Computed values

compound & symmetry & case & method & unit-cell edge length a [angstrom] & average bond length at the dopant site (12 nearest neighbors) [angstrom] & ΔV_atom/V_atom [%] \\
\hline
Ti₆PdSb & Pm-3 & substitutional Ni on the Pd site, 1 in 4 & r2SCAN & 5.106 & 2.799 & -0.819 \\